Computed values

According to r2SCAN+SOC, the (110) surface of ScHfP2 in I41/amd (5.5 Å film) has a work function of 3.96 eV.
According to r2SCAN+SOC, tetragonal RhPdBi4 (101) in #123 (15.4 Å film) has a work function of 4.17 eV.
According to hybrid DFT (HSE06), the (101) surface of ZrW4Mo5 in P4/mmm (9.3 Å film) has a work function of 3.88 eV.
According to DFT (PBEsol), the (11-20) surface of SrPuO4 in R-3m (5.8 Å film) (remark: doubtful) has a work function of 3.90 eV.
According to TM, tetragonal YNbAsO (100) in #129 (3.9 Å film) has a work function of 4.26 eV.
At the DFT (PBEsol) level, the (010) surface of FePt3Ni4 in Immm (7.5 Å film) shows a work function of 5.21 eV.
According to DFT (PBEsol), the (100) surface of Ti2TaNi2Al5 in P4/mbm (12.9 Å film) has a work function of 4.10 eV.
According to DFT (PBEsol), orthorhombic Zn2ZrGe2 (001) in #63 (5.7 Å film) has a work function of 4.51 eV.
At the DFT (LDA) level, cubic TiRuIrAl (110) in #216 (6.4 Å film) shows a work function of 4.86 eV.
According to hybrid DFT (HSE06), tetragonal Ta5Mo4Ni (101) in #123 (9.4 Å film) has a work function of 3.51 eV.
According to DFT (PBEsol), the (0001) surface of MoGe2 in P6222 (11.2 Å film) has a work function of 4.38 eV.
According to r2SCAN+D3(BJ)-ATM, trigonal LaAu2ZnGa2 (11-20) in #164 (6.6 Å film) has a work function of 4.00 eV.
According to DFT (PBEsol), hexagonal CrIr3 (0001) in #194 (6.4 Å film) has a work function of 5.53 eV.
At the r2SCAN+D3(BJ)-ATM level, the (11-20) surface of TiNbMo4Ru2 in R-3m (11.0 Å film) shows a work function of 4.55 eV.
According to hybrid DFT (HSE06), a (100)-oriented slab of Ni2AuZn (about 8 Å thick (on the ordered crystal's own axes), with Cu for the outermost Au) (remark: doubtful: the cells may be in different spin or electronic states, so their differences needn't come from the stated change) has a work function of 4.33 eV.
According to DFT (r2SCAN), the (101) surface of IrIn2 in I4/mcm (4.3 Å film) has a work function of 4.11 eV.
According to hybrid DFT (HSE06), the (100) surface of Ni3Al2 in Fdd2 (4.2 Å film) has a work function of 4.68 eV.
At the hybrid DFT (HSE06) level, a (101)-oriented slab of Nb2Co (about 10 Å thick) shows a work function of 4.04 eV.
According to r2SCAN+rVV10, the (10-10) surface of Ag2V3S6Se in P-62m (4.7 Å film) has a work function of 5.20 eV.
At the DFT (PBEsol) level, a (110)-oriented slab of Sc3RuAg2 (about 9 Å thick (on the ordered crystal's own axes), with Cu for the outermost Ag) shows a work function of 3.66 eV.
At the DFT (PBEsol) level, a (001)-oriented slab of CoNi2Al2 (about 7 Å thick (on the ordered crystal's own axes), with Ag for the outermost Ni) shows a work function of 4.42 eV.
At the optB88-vdW level, rhombohedral Zr2TaMoC4 (11-20) in #160 (8.0 Å film) shows a work function of 3.87 eV.
According to HSEsol, monoclinic CrPd3Au (001) in #15 (9.0 Å film) (remark: not the ground state) has a work function of 4.93 eV.
At the GAM level, Bi substituting for Te (next to 3 Hf) in a sheet of Hf3TiTe8 (1 in 24) shows a work function of 4.68 eV.
According to WC, the (100) surface of BaPtPdIn2 in P4/nmm (9.5 Å film) (remark: doubtful: the cells may differ in a second way, such as a distortion that only some of them made, so their differences needn't come from the stated change) has a work function of 3.12 eV.
At the DFT (r2SCAN) level, a (010) film of TaRu (about 10 Å thick, with Cu for the outermost Ru) shows a work function of 4.57 eV.
At the hybrid DFT (HSE06) level, the (001) surface of AuSnSb in P213 (13.3 Å film) shows a work function of 4.42 eV.
At the hybrid DFT (HSE06) level, tetragonal Sc3Ni2Ga (110) in #123 (6.7 Å film) shows a work function of 3.66 eV.
At the DFT (PBEsol) level, tetragonal Ti5Fe4Ga (101) in #123 (8.6 Å film) shows a work function of 3.99 eV.
According to DFT (PBEsol), monoclinic Zr2Mo3Ge4 (010) in #14 (10.2 Å film) has a work function of 3.82 eV.
At the DFT (r2SCAN) level, orthorhombic Ti5NbIr6 (010) in #71 (10.5 Å film) shows a work function of 4.39 eV.
At the hybrid DFT (HSE06) level, monoclinic Nb6CP2 (110) in #12 (6.3 Å film) shows a work function of 3.66 eV.